- tetragonal WO$_3$ (space group P4/ncc), point defect Lu$_{\mathrm{W}}$, 1 in every 8 substituted: r²SCAN net spin moment of the cell 3 μB, largest spin moment on one atom 1.177 μB
- RbClF (space group I4/mmm), neutral F vacancy, 30-atom cell: r²SCAN largest shift of a host atom 0.825 Å
- ordered Ga$_{0.75}$Al$_{0.25}$As$_{0.75}$Sb$_{0.25}$ (space group R3m): SevenNet-0 (machine-learned potential) bulk modulus 55 GPa
- AgCu2PS4 (space group Pmn21), Sb substituting for S (site 1 of 3), 1 in 16: r²SCAN lattice constant a 7.661 Å, lattice constant b 6.377 Å, lattice constant c 6.217 Å, mean distance from the doped site to its 4 nearest neighbours 2.552 Å, change in volume per atom 2.806 %
- RuWTaTi (space group P4mm): mTASK density of states within about 0.2 eV of the Fermi level 0.507 states/eV per atom, mean Fermi velocity 5.164 10⁵ m/s
- ordered Ga$_{0.25}$Al$_{0.75}$P$_{0.25}$Sb$_{0.75}$ (space group R3m): r²SCAN lattice constant a 4.250 Å, lattice constant c 41.63 Å
- Rh$_6$SrSb$_3$As (space group P$\bar{6}$m2), point defect Ru$_{\mathrm{Rh}}$ (11-fold site), 1 in every 18 substituted: HSE06 density of states within about 0.4 eV of the Fermi level 0.348 states/eV per atom
- AgBC$_4$N$_4$ (space group P$\bar{4}$3m), point defect In$_{\mathrm{Ag}}$, 1 in every 4 substituted: DD-r2SCANH calculated widest gap near the Fermi level 6.933 eV, calculated gap between filled and empty levels 6.933 eV